DFT results

Calculations on Fe1 Pd2 Ti1 (#139) with PBEsol+SOC yield a DOS within ~0.2 eV of E$_F$ of 0.739 states/eV per atom, a largest on-site spin moment of 2.620 μ_B and a maximum magnitude of the site-projected orbital moment of 0.077 μ_B.

With PET-OMat-S (machine-learned potential), we obtain for Ca2NiPdO6 (R3) a shear modulus (VRH average) of 49.99 GPa, a Young's modulus (Voigt–Reuss–Hill average) of 129.0 GPa, a C$_{11}$ of 165.6 GPa, a C$_{12}$ of 85.77 GPa, a C$_{13}$ of 62.74 GPa and a C$_{33}$ of 170.1 GPa.

Calculations on Fe3C (R-3c) (spins parallel) with DFT (PBEsol) yield a lattice parameter a of 4.559 Å, a lattice constant c of 12.81 Å, a mass density of 7.758 g/cm3 and an average distance from each atom to its closest neighbor of 1.884 Å. When Fe3C (cementite, Pnma) is measured, the density is 7.66 g/cm³ (specific gravity, phase in cast iron).

Calculations on Li3 Rh2 (#166) (pressure: 4 GPa) with DFT (r2SCAN) yield a DOS within ~0.2 eV of E$_F$ of 0.853 states/eV per atom.

With HSE12, we obtain for Cu1 O2 Sn1 (#12) ((010)-plane biaxial strain: -4.5%) a net spin moment of 0.00 μB per atom.

Calculations on Cr2 Mn1 O8 Zr1 (#8) (constrained to the TiCr$_2$MnO$_8$ lattice) with DFT (r2SCAN) yield a calculated energy band gap of 0.29 eV.

Calculations on C1 Mn2 Ru1 Zn1 (#123) with SCAN (remark: not the ground state) yield a DOS within ~0.2 eV of E$_F$ of 0.405 states/eV per atom, a degree of spin polarisation around E$_F$ of -27.45 % and a largest on-site spin moment of 3.386 μ_B.

With r2SCANh, we obtain for F3 H6 O3 V1 (#160) a net spin moment of 0.15 μB per atom.

With r2SCAN+SOC, we obtain for C$_6$H$_{14}$N$_4$O$_4$Te$_2$ (#2) (pressure: 0.5 GPa) a calculated energy band gap of 1.74 eV.

With rev-vdW-DF2, we obtain for N1 O2 (#14) a bulk modulus B$_0$ of 11 GPa. When N1 O2 (ionic nitrosonium nitrate, orthorhombic, Pna21) is measured, the bulk modulus is 45.2 GPa (298 K, Birch-Murnaghan fit, extrapolated to zero pressure, X-ray diffraction compression).

With DFT (PBEsol), we obtain for Cl2 Li5 P1 S4 (#38) a volume of 18.0 Å³/atom.

Calculations on Al1 As2 B1 (#160) with DFT (LDA) yield a calculated smallest direct gap of 0.721 eV.

With SevenNet-l3i5 (machine-learned potential), we obtain for Ag4 Ca3 In2 (#12) (uniaxial strain ε = +2.4% along [100]) an E(ε) − E(0) of 1.570 meV/atom and a uniaxial stress (+ tensile, − compressive) of 0.816 GPa.

With SCC-DFTB+LJ (tight binding), we obtain for C$_{18}$H$_{12}$ (#15) (pressure: 0.5 GPa) (remark: doubtful) a conduction-band effective mass of 7.44 mₑ.

With r2SCAN+rVV10, we obtain for ordered MoReS$_{1.5}$Te$_{2.5}$ (#156) (pressure: 0.5 GPa) a volume of 22.3 Å³/atom.

With r2SCAN+D4, we obtain for Al5 As2 N3 (#139) a DOS within ~0.2 eV of E$_F$ of 0.119 states/eV per atom.

With PET-OMat-S (machine-learned potential), we obtain for Ga1 La1 N1 Pt1 (#129) a bulk modulus B$_0$ of 120 GPa.

With optB88-vdW, we obtain for Al1 In1 O3 (#161) ((0001)-plane biaxial strain: -1.5%) a hole effective mass (harmonic mean over directions) of 2.166 mₑ.

Calculations on Br2 H1 K1 (#166) with HISS yield a calculated smallest direct gap of 6.057 eV, a hole effective mass (harmonic mean over directions) of 1.395 mₑ, a shear modulus (VRH average) of 1.81 GPa, a Young's modulus (Voigt–Reuss–Hill average) of 5.11 GPa, a C$_{11}$ of 11.14 GPa and a C$_{12}$ of 7.35 GPa.

With PET-OMAD-S (machine-learned potential), we obtain for Ga1 Hf4 Pt1 (#97) a ΔE$_f$ of -0.56 eV atom⁻¹.

Calculations on Re1 S2 Se4 Ti2 (#156) with r2SCAN+D3(BJ) yield a volume of 21.3 Å³/atom.

Calculations on CoAu2Sn2 (P3m1) with DFT (PBEsol) (remark: without LO-TO splitting) yield a highest-frequency Γ mode without LO–TO splitting of 185 cm⁻¹.

With hybrid DFT (HSE06), we obtain for Au2In2SnSb (R3m) a calculated energy band gap of 0.00 eV.

With WC, we obtain for Ge1 Nb1 Ru1 (#187) a C$_{13}$ of 101.0 GPa, a C$_{33}$ of 381.7 GPa, a C$_{44}$ of 66.76 GPa, a VRH Poisson's ratio of 0.322, a v$_L$ (polycrystal) of 5.977 km s⁻¹ and an aggregate shear-wave velocity V$_S$ of 3.060 km s⁻¹.

Calculations on NiV2Ge2 (C2/m) with DFT (r2SCAN) yield a ΔE$_f$ of -0.21 eV atom⁻¹.

Calculations on Re1 Se10 Ta4 (#8) with BEEF-vdW yield a volume of 23.4 Å³/atom.

Calculations on Ba1 Pb1 Se6 Ta2 (#123) with vdW-DF3-opt1 (remark: doubtful) yield a DOS within ~0.2 eV of E$_F$ of 0.391 states/eV per atom.

With rev-vdW-DF2+U, we obtain for C$_{10}$H$_{24}$Cu$_2$N$_4$O$_8$ (#2) (remark: not the ground state) a largest on-site spin moment of 0.605 μ_B.

With DFT (PBEsol), we obtain for Co1 Ni9 Pt2 (#123) a mass density of 12.03 g/cm3, an average distance from each atom to its closest neighbor of 2.477 Å, a lattice parameter a of 3.562 Å, a lattice constant c of 10.63 Å and an average distance from the Pt site to its 12 nearest neighbors of 2.540 Å.

With PET-OMAD-S (machine-learned potential), we obtain for In1 N1 Sn3 (#221) a ΔE$_f$ of 0.33 eV atom⁻¹.

Calculations on B3 In1 N2 P2 (#25) with optB88-vdW yield a calculated energy band gap of 0.00 eV.

Calculations on Ga2 V1 (#180) with DFT (r2SCAN) yield a ΔE$_f$ of -0.03 eV atom⁻¹.